{"compound": "o-HfO2", "space_group": "Pca21", "system": "silicon-on-hafnium substitution, net spin 1 μB at charge +1 and 0 μB at charge 0", "method": "DFT-HSE06", "remark": "from an extrapolated curve; such barriers missed their lab check, and real ones can be far lower", "Marcus capture barrier (electron capture at charge +1) [eV]": 1.84, "classical capture barrier from the configuration-coordinate curves (hole capture at charge 0) [eV]": 0.06, "Marcus capture barrier (hole capture at charge 0) [eV]": 0.07}
{"compound": "α-quartz SiO2", "space_group": "P3221", "system": "S on O's site next to Zr on Si's site, net spin 0 μB at charge +2 and 1 μB at charge +1, in a metastable form at charge +1", "method": "DD-r²SCAN", "remark": "it has rearranged away from the named sites; a lower electronic state was found; the carrier changes its orbital on the way; one vibration describes it poorly; such barriers missed their lab check, and real ones can be far lower", "Marcus capture barrier (electron capture at charge +2) [eV]": 1.05, "classical capture barrier from the configuration-coordinate curves (hole capture at charge +1) [eV]": 0.05, "Marcus capture barrier (hole capture at charge +1) [eV]": 0.03}
{"compound": "4H-SiC", "space_group": "P63mc", "system": "complex formed by a nitrogen-on-carbon substitution and an oxygen-on-carbon substitution, on the hexagonal site of C and the hexagonal site of C, net spin 1 μB at charge +2 and 0 μB at charge +1, in a metastable form at charge +1", "method": "DFT-r2SCAN", "remark": "the pair isn't bound at some charges; such barriers missed their lab check, and real ones can be far lower", "Marcus capture barrier (hole capture at charge +1) [eV]": 0.11}
{"compound": "beta-Si3N4", "space_group": "P63/m", "system": "B on Si's site next to C on Si's site, net spin 1 μB at charge 0 and 0 μB at charge -1, in a metastable form at charge 0", "method": "DD-r²SCAN", "remark": "the pair isn't bound at some charges; such barriers missed their lab check, and real ones can be far lower", "Marcus capture barrier (hole capture at charge -1) [eV]": 0.06}